Calculations on the (010) Ta2O5 surface in No. 65 (13.1 Å thick film) with r2SCAN (remark: doubtful: it includes the strain energy of another functional's geometry) yield a surface energy per unit area of 0.84 J/m².

With PW91, we obtain for the (100) ordered Cd0.5Hg0.5S surface in No. 31 (8.5 Å thick film) (remark: doubtful: it includes the strain energy of another functional's geometry) a surface energy per unit area of 0.23 J/m².